DFT results

r2SCAN+rVV10 with HSE06 band edges gives the rhombohedral ZrCl2(0001)/tetragonal TeO2(100) interface a valence-band offset (ZrCl2 minus TeO2) of 2.13 eV and a conduction-band offset (ZrCl2 minus TeO2) of -0.63 eV.
r2SCAN+rVV10 with HSE06 band edges predicts that the c-BN(110)/pyrochlore La2Zr2O7(110) interface has a valence-band offset (BN minus La2Zr2O7) of 0.59 eV and a conduction-band offset (BN minus La2Zr2O7) of 0.84 eV.
r2SCAN+rVV10 with HSE06 band edges predicts that R-3m NaScO2(0001) on Imma BaPbO3(110) has a valence-band offset (NaScO2 minus BaPbO3) of 0.45 eV and a conduction-band offset (NaScO2 minus BaPbO3) of 5.72 eV.
r2SCAN+rVV10 with HSE06 band edges gives the cubic AlAs(110)/monoclinic XeF4(10-2) interface a valence-band offset (AlAs minus XeF4) of 0.20 eV and a conduction-band offset (AlAs minus XeF4) of -2.47 eV.
r2SCAN+rVV10 with HSE06 band edges gives the orthorhombic Ag2SiO3(001)/cubic Mg2Sn(110) interface a valence-band offset (Ag2SiO3 minus Mg2Sn) of -2.00 eV and a conduction-band offset (Ag2SiO3 minus Mg2Sn) of -0.02 eV.
r2SCAN+rVV10 gives the tetragonal CdGeAs2(100)/cubic InP(100) interface, coincidence cell 2 (remark: not checked against measurements) a valence-band offset (CdGeAs2 minus InP) of 0.44 eV and a conduction-band offset (CdGeAs2 minus InP) of -0.49 eV.
r2SCAN+rVV10 with HSE06 band edges gives P4/nmm BaHfN2(001) on Pa-3 RuSe2(100) a valence-band offset (BaHfN2 minus RuSe2) of 1.08 eV and a conduction-band offset (BaHfN2 minus RuSe2) of 2.00 eV.
r2SCAN+rVV10 with HSE06 band edges gives the tetragonal XeF2(110)/tetragonal CdZnTe2(100) [zincblende (110)] interface a valence-band offset (XeF2 minus CdZnTe2) of -2.98 eV and a conduction-band offset (XeF2 minus CdZnTe2) of -0.63 eV.
r2SCAN+rVV10 with dielectric-dependent hybrid r2SCAN band edges predicts that the tetragonal AlInP2(100) [zincblende (110)]/cubic GaP(110) interface (remark: not checked against measurements) has a valence-band offset (AlInP2 minus GaP) of -0.08 eV and a conduction-band offset (AlInP2 minus GaP) of -0.01 eV.
r2SCAN+rVV10 with HSE06 band edges predicts that the hexagonal BN(0001)/orthorhombic PtO2(010) interface has a valence-band offset (BN minus PtO2) of 0.35 eV and a conduction-band offset (BN minus PtO2) of 3.75 eV.
r2SCAN+rVV10 with HSE06 band edges gives R-3m GeSb2Te4(0001) on C2221 Y3TaO7(110) a valence-band offset (GeSb2Te4 minus Y3TaO7) of 2.94 eV.
r2SCAN+rVV10 with HSE06 band edges gives Fm-3m HfO2(111) on Fm-3m PbS(100) a valence-band offset (HfO2 minus PbS) of -2.78 eV.